{"compound": "amorphous oxide of In and Zn in the atomic ratio 5:1", "system": "O atom (bonded to 4 In; 3.91 Å from the defect) at interstitial H (charge -1; as a hydroxyl; nearest metals Zn at 2.5 Å, Zn at 2.6 Å, In at 2.7 Å, In at 2.7 Å and In at 2.8 Å)", "method": "DFT-r2SCAN", "remark": "such values missed their lab check; a learned potential made the glass; it may ionize in a larger cell; metals trap two of the electrons, and in HSE06 such forms are almost never as stable as charge +1", "¹⁷O C_Q [MHz]": 2.41, "ηQ": 0.63}
{"compound": "cubic Ag", "space_group": "Fm-3m, no. 225", "system": "Fe diffusion by exchange with a vacancy, substitutional on the Ag site, paired with V_Ag", "method": "RPBE on r2SCAN geometries", "remark": "not checked against measurements", "activation energy for migration in three dimensions [eV]": 0.67, "maximum saddle-point energy of the dopant-moving jumps, with the lowest dopant–vacancy pair as zero [eV]": 0.67, "solute–vacancy binding energy (positive = attractive) [eV]": 0.02}
{"compound": "polar orthorhombic (Pca21) HfO2 with Gd on 12.5% of the cation sites and compensating vacancies on 3.12% of the O sites", "system": "(111) film at 0% biaxial strain, one quasi-random Hf28Gd4O62 cell, uniform polarization reversal through the tetragonal structure", "method": "DFT-PBEsol", "remark": "not checked against measurements; the tetragonal structure is distorted", "ferroelectric switching barrier [meV per formula unit]": 40.9, "total energy change on polarization reversal with the dopant configuration frozen [meV per formula unit]": 37.0, "spontaneous polarization Ps (half the switched charge along c) [μC/cm2]": 37.5}
{"compound": "the gas-phase abstraction Sc(N(CH3)2)3 + CH3 → Sc(CH3NCH2)(N(CH3)2)2 + CH4", "method": "PBE0-D3(BJ)//ωB97X-D3(BJ)", "remark": "the same calculation in ωB97M-V missed its lab check on activation energies", "activation enthalpy ΔH‡ at 298 K for the doublet pathway from isolated reactants [kJ/mol]": -11.7}
{"compound": "monoclinic HfO₂", "system": "Zr(Hf)-F(O) complex, most stable configuration of each charge state", "method": "DFT-HSE06", "remark": "not checked against measurements", "lowest principal value of the elastic dipole tensor for q = +1, EF = E_VBM (positive = expansive) [eV]": -2.2, "middle principal elastic dipole moment at charge +1, Fermi level at VBM (sign convention: positive expands the crystal) [eV]": 2.6, "elastic dipole tensor, max. principal value (q = +1, EF at VBM, > 0 for expansion) [eV]": 3.6}
{"compound": "an O vacancy with added 2 H near the interface of SiO2 on Si0.5Ge0.5(001) strained to Si", "system": "0.3 Å into the Si0.5Ge0.5 from interface 1", "method": "DFT-r2SCAN", "remark": "one site in one model; not checked against measurements", "reaction energy ΔE of passivation by atom exchange with H₂ molecules, for a Fermi level in the middle of the Si₀.₅Ge₀.₅ band gap (ΔE < 0 if exothermic) [eV]": -0.47}
{"compound": "Cl-Si(100)(2×1) with one Si-Cl bond on each dimer atom", "system": "recoil ejection of Si from the surface, Si kicked along the outward surface normal with 13.44 eV, bonded by 4 Si-Si bonds, 3.15 Å beneath the topmost atom, 1.18 nm² supercell, T = 0 K, single trajectory", "method": "r2SCAN molecular dynamics", "spin moment inside the atomic spheres of the silicon at 5.71 fs [μB]": 0.00, "spin moment inside the atomic spheres of the silicon at 12.03 fs [μB]": 0.00, "spin moment inside the atomic spheres of the silicon at 17.96 fs [μB]": 0.00, "spin moment inside the atomic spheres of the silicon at 25.81 fs [μB]": 0.12, "spin moment inside the atomic spheres of the silicon at 34.89 fs [μB]": 0.00, "spin moment inside the atomic spheres of the silicon at 45.49 fs [μB]": 0.00}
{"compound": "InAs (110) surface, otherwise clean", "system": "reaction PH3(g) + Cl* → PH2* + HCl(g) (exchange with a surface group; the molecule's H atom bonds to the surface group's Cl atom, and the rest of the molecule stays on the surface) at a surface In atom, As-H at a neighbouring site, 1.57 nm² periodic surface cell", "method": "r2SCAN+rVV10", "remark": "not checked against measurements; no saddle was found; the barrier may be largely the molecule's release from another site", "surface reaction barrier from the adsorbed reactant, E_act [eV]": 1.93}
{"compound": "cubic CoSi₂", "space_group": "Fm-3m, no. 225", "system": "carbon atoms inserted at random interstitial positions, 12.1 per 100 lattice sites, begun on the site that a DFT search chose, begun with parallel moments", "method": "DFT-PBEsol", "remark": "the interstitials may not be on their most stable site; many defects may have changed form on relaxing; some light atoms bonded to each other; not fully relaxed", "approximate Co share of the projected DOS at the Fermi level [%]": 71, "approximate Si share of the projected DOS at the Fermi level [%]": 20, "approximate C share of the projected DOS at the Fermi level [%]": 8}
{"compound": "cubic ordered ZnSe₀.₂₅S₀.₇₅", "space_group": "P-43m, no. 215", "system": "Ruᵢ center, ordered alloy", "method": "r2SCAN with HSE06 band edges", "remark": "a lower state may be missing", "highest stable charge q [e]": 2, "minimum stable charge state [e]": -1}
{"compound": "OH adsorbed on Mo(321) with a precoverage of 1.2 C₆H₆ nm⁻²", "system": "in-plane cell area 1.67 nm²", "method": "rev-vdW-DF2", "remark": "this method missed its lab check on clean surfaces; the clean surface's cell may differ in width", "ΔE_ads relative to the clean surface (positive = weaker adsorption) [eV]": 0.08}
{"compound": "Ir(111)-(2×2) with 0.25 ML of O in fcc sites", "system": "surface Ir atom (bonded to H and 9 Ir, and to Si of the adsorbate; 1.1 Å below the adsorbate-free surface's top heavy atom) beside reacted SiH3(NMe2) (split into C2H7NSi (on Ir and O), H (on Ir) and OH (with O from the slab, with no bond to the surface)), surface coverage 0.98 nm⁻²", "method": "RPBE ΔSCF on r2SCAN+rVV10 geometries", "remark": "its lab check passed, but had no case like this; other products may be lower", "Ir 4f7/2 binding energy (referenced to the Fermi level, calibrated to one measured line) [eV]": 60.43, "Ir 4f7/2 binding energy shift relative to the substrate peak [eV]": -0.38}
{"compound": "C interstitial near the nitrided SiO₂/4H-SiC interface on the polar faces", "system": "5.5 Å into the amorphous SiO2 from interface 1, the Si face, (0001), of 4H-SiC against nitrided SiO2, bonded to 1 O + 1 Si at charge +2, bonded to 1 O + 2 Si at charge -1, Fermi level at the VBM of 4H-SiC, against graphite", "method": "DFT-r2SCAN", "remark": "one site in one model; includes a wider rearrangement of the stack; the defect moves or rebonds away from this site; not checked against measurements", "defect formation energy in charge state -1 [eV]": 6.88}
{"compound": "clean (111) surface of Cu₂O following HCl adsorption to a coverage of 7.3 molecules/nm²", "system": "removal of one surface atom as CuCl(g), surface area of 1.24 nm² per cell", "method": "HSE06//r2SCAN+rVV10", "remark": "not checked against measurements; a rebuilt layer, which a real surface needn't reach; an upper bound", "energy required for removal at the least strongly held site found, any ligands being taken from the surface [eV]": 2.31}
{"compound": "tetragonal MoSi₂", "space_group": "I4/mmm, no. 139", "system": "substrate-free layer, 1.19 nm thick, parallel to the (101) plane, 12-atomic-layer slab, Si-terminated on both sides, unrelaxed spacing of 0.99 Å to the subsurface Mo layer, ordered H adlayer of 7.4 atoms/nm² on the top surface", "method": "PBEsol on rescaled r2SCAN geometries", "Fermi-level DOS normalized per conductor atom [states/(eV atom)]": 0.361}
{"compound": "(101) surface of α-cristobalite SiO₂ with 4.9 Q³ silanols per nm²", "system": "reaction O-AlMe(OiPr)* + N2H4 → O-Al(OiPr)(NHNH2)* + CH4 (co-reactant's ligand exchange; following O-H* + AlMe2(OiPr) → O-AlMe(OiPr)* + CH4; the grafted Al is bonded to one O and one OH of the surface), in-plane supercell area of 1.63 nm²", "method": "transition-state theory on rev-vdW-DF2//r2SCAN+rVV10", "remark": "r2SCAN+rVV10 missed its lab check on barriers", "log10 reaction rate (s⁻¹ per free site, from the gas, 1 Torr, 100 °C)": -5.3, "log10 reaction rate (s⁻¹ per free site, from the gas, 1 Torr, 200 °C)": -4.0, "log10 reaction rate (s⁻¹ per free site, from the gas, 1 Torr, 300 °C)": -3.0, "log10 reaction rate (s⁻¹ per free site, from the gas, 1 Torr, 400 °C)": -2.3, "log10 surface reaction rate constant (s⁻¹, from the adsorbed state, 100 °C)": -5.1, "log10 surface reaction rate constant (s⁻¹, from the adsorbed state, 200 °C)": -1.4}